trigonal CaZn7O8 in No. 156
functional: r²SCANh
theoretical width of the largest electronic gap close to EF: 2.441 eV
theoretical E_gap (HOMO-LUMO): 2.441 eV

rhombohedral Sn4SbP2 in No. 166, Al incorporated on the Sn sublattice (AlSn) (6-fold site), on 1 of 16 sublattice sites
functional: DFT (PBEsol)
near-Fermi-level density of states (DOS, window half-width ≈ 0.4 eV): 0.390 states/eV per atom

FeCo3Ga2 in P4/mmm, (110) surface, 8.0 Å film
functional: HSE12s
remark: doubtful: it includes the strain energy of another functional's geometry
γ_surf: 0.95 J m⁻²

orthorhombic NbW4Mo in No. 38, (010) surface plane, film thickness 4.7 Å
functional: PET-MAD-S 1.6 (machine-learned potential)
γ_surf: 3.84 J m⁻²

tetragonal Pd10AgAu in No. 123
functional: DFT (PBEsol)
V/N: 14.9 Å³/atom

monoclinic CrPtNi3 in No. 12
functional: DFT (PBEsol)
remark: without LO-TO splitting
ω_max(Γ): 277 cm⁻¹

monoclinic Ge9C in No. 8, neutral interstitial Ge (Ge_i), cell size N_atoms = 30
functional: r2SCAN meta-GGA
near-Fermi-level density of states (DOS, window half-width ≈ 0.4 eV): 0.121 states/eV per atom

La2RhSi3 in P6/mmm, Ga substituting for Si, 1 in 12
functional: MACE-MPA-0 (machine-learned potential)
substitution energy: 0.46 eV